Q: What does r2SCAN give for hexagonal molybdenum ruthenium phosphide MoRuP (P-62m, no. 189) (on the lattice of ZrRuP)?
A: The average nearest-neighbor distance is 2.450 Å and the mean distance between the molybdenum site and the 15 closest atoms is 2.988 Å.